Q: What does DFT-r2SCAN give for orthorhombic MgCd<sub>2</sub>Te<sub>3</sub> in Cmc2<sub>1</sub> (uniaxially strained by -1.5% along [001])?
A: The longest distance from Mg to its first shell of neighbours is 2.794 Å and the mean transverse strain is 0.445 %.

Task: estimate the DFT-r2SCAN result for CaTi2O4-type magnesium aluminate (uniaxially strained by +1% along [001]).
Answer: longest distance from Mg to its first shell of neighbours 2.202 Å and mean transverse strain -0.207 %

Task: estimate the DFT-r2SCAN result for orthorhombic Ba<sub>6</sub>Sr<sub>2</sub>MgCa<sub>3</sub> in Imm2 (uniaxially strained by +0.75% along [100]).
Answer: longest distance from Mg to its first shell of neighbours 4.037 Å and mean transverse strain -0.176 %

Q: What does DFT-HSE06 give for monoclinic MgB<sub>2</sub>SeS<sub>3</sub> in Cm (biaxial ε<sub>∥</sub> = +1.5%, (100) plane)?
A: The longest distance from Mg to its first shell of neighbours is 2.669 Å and the strain normal to the (100) plane is -0.535 %.

Q: What does DFT-r2SCAN give for Mg2PN3 in Cmc21 (+2% biaxial strain in the (100) plane)?
A: The longest distance from Mg to its first shell of neighbours is 2.148 Å and the strain normal to the (100) plane is -1.232 %.

Q: What does DFT-r2SCAN give for monoclinic RbNaMgO<sub>2</sub> in C2/c (P = 5 GPa)?
A: The longest distance from Mg to its first shell of neighbours is 1.981 Å and the change in volume is -7.073 %.

Task: estimate the DFT-HSE06 result for orthorhombic Mg<sub>3</sub>HgS<sub>4</sub> in Cmmm.
Answer: longest distance from Mg to its first shell of neighbours 2.652 Å

Q: What does r2SCAN+D3(BJ) give for monoclinic MgPb<sub>2</sub>I<sub>6</sub> in C2/m (uniaxially strained by -3% along [010])?
A: The longest distance from Mg to its first shell of neighbours is 2.962 Å and the mean transverse strain is 0.834 %.

Task: estimate the DFT-HSE06 result for monoclinic Mg<sub>2</sub>HfTiN<sub>4</sub> in P2/m (uniaxially strained by +1.5% along [001]).
Answer: longest distance from Mg to its first shell of neighbours 2.294 Å and mean transverse strain -0.251 %

Task: estimate the DFT-r2SCAN result for orthorhombic Mg<sub>3</sub>ZnO<sub>4</sub> in Cmmm (biaxial ε<sub>∥</sub> = +2.4%, (001) plane).
Answer: longest distance from Mg to its first shell of neighbours 2.158 Å and strain normal to the (001) plane -1.145 %

Task: estimate the DFT-r2SCAN result for orthorhombic Mg<sub>2</sub>Cd<sub>3</sub>Se<sub>2</sub>Te<sub>3</sub> in Imm2.
Answer: longest distance from Mg to its first shell of neighbours 2.785 Å

Q: What does HSE06+D3 give for monoclinic Mg<sub>2</sub>BrI<sub>3</sub> in Pm (uniaxially strained by +3% along [010])?
A: The longest distance from Mg to its first shell of neighbours is 2.940 Å and the mean transverse strain is -0.760 %.